| Compound | Symmetry | Functional | Sizes of spin moments (with spin-orbit coupling, Pb) [μB] | Sizes of spin moments (with spin-orbit coupling, Mn) [μB] | Net spin moment (with spin-orbit coupling) [μB per formula unit] |
|---|---|---|---|---|---|
| KPbMnBr6 | P-31c | r2SCAN+U+rVV10 | 0.16 | 4.55 | 4.02 |